Calculated properties

Crystal; Symmetry; Case; Theory; Remark; Result
CSe2; Pa-3; at 1 GPa; GLLB-SC; -; directionally averaged hole effective mass (harmonic mean) 1.030 m₀
Ag3CrH6; C2/m; -; DFT (PBEsol); -; heat of formation 0.3 eV per atom
Ag4Zn2SiGeSe4Te4; C2; -; HSE06 hybrid DFT; -; Zn-site bond length averaged over the 4 nearest neighbours 2.568 angstrom
Sn2HfSSe5; P3m1; -; HSE06 hybrid DFT; doubtful: it includes the strain energy of another functional's geometry; heat of formation -0.8 eV per atom
CsTlAg2Br4; I222; -; PET-OMat-S (machine-learned potential); without LO-TO splitting; highest-frequency Γ mode without LO–TO splitting 224 cm⁻¹
CoFe₅; Amm2; -; DFT (PBEsol); doubtful; longest Co bond length in the first coordination shell 2.454 angstrom
cadmium aluminate; P4̄2m; -; MACE-MPA-0 (machine-learned potential); -; cell volume per atom 14 Å³/atom
Ta₆W₅Nb; Immm; -1.5% (001) biaxial strain; N12; -; N(E) within ~0.4 eV of EF 0.869 states/eV per atom
ZnCd₅Se₃Te₃; Pm; -; r²SCAN-L; -; cell volume per atom 31 Å³/atom
Si₂Ge₃C; P3m1; -; r²SCAN+SOC; -; heat of formation 0.4 eV per atom
SrMgGa₄; P6̄m2; -; HSE06 hybrid DFT; -; N(E) within ~0.2 eV of EF 0.222 states/eV per atom
TaNb₂Si₆; I2₁2₁2₁; I212121 configuration, 67% heteroatomic pairs; PET-MAD-S 1.6 (machine-learned potential); -; heat of formation -0.5 eV per atom